With HSE06@PBE, we obtain for Cs2Li2SiO4 in P-1 (-2.4% biaxial strain in the (100) plane) a calculated band gap of 5.7 eV. Calculations on MgCdZn2Te4 in Cm with HSE06@PBE yield a calculated band gap of 2.0 eV.